Calculated properties

DFT-r2SCAN predicts that an O atom (bonded to 1 Ga and 2 Zn; 2.94 Å from the defect) at interstitial H (charge +1; as a hydroxyl; nearest metals Zn at 2.5 Å, In at 2.6 Å, Zn at 2.6 Å, Ga at 2.7 Å and Zn at 2.9 Å) in a-InGaZnO₄ (low density, 5.53 g/cc) (remark: not checked against measurements; a learned potential made the glass; the structure isn't a minimum in HSE06; includes a lasting rearrangement of the glass; without the cell's charged background, about 0.2 eV higher per unit of positive charge; with the core hole its sign may differ) has an O 1s BE shift (initial state only) vs. mean O BE of the defect-free film of -0.25 eV and a ΔE_B(O 1s, initial state) with respect to the same site in the defect-free cell of 0.32 eV. r²SCAN + transition-state theory with r²SCAN vibrations predicts that a single Ca adatom on the Al-terminated I4/mmm Al₄Ca(112) surface (non-reconstructed surface, lowest-γ termination) (remark: this method missed its lab check on pure metals' adatoms) has a lg D_defect (D in cm²/s, 300 °C, ⊥ [1̄10]) of -12.7, a common logarithm of the surface mass-transport product δD (cm³/s) across [1̄10] in stoichiometric material at 100 °C of -39.3, a common logarithm of the surface mass-transport product δD (cm³/s) across [1̄10] in stoichiometric material at 300 °C of -28.5 and a common logarithm of the surface mass-transport product δD (cm³/s) across [1̄10] in stoichiometric material at 400 °C of -25.4. r²SCAN + T-matrix and Boltzmann transport predicts that In-site Cu (CuIn) in InP (defect charge -2, concentration 1e20 cm⁻³, carrier-phonon scattering not included) (remark: this method missed its lab check on dopants that give free carriers; the change in the bonds probably reaches beyond the atoms calculated) has a LTC at 300 K with the defect modelled solely by its mass difference ΔM of 43.9 W m⁻¹ K⁻¹. CCSD(T)//ωB97X-D3(BJ) gives electron-impact ion-pair formation from gas-phase CFBr₂I giving CBr₂I⁺ and F⁻ (remark: not checked against measurements) an E_th (thermochemical, 0 K) of 8.67 eV.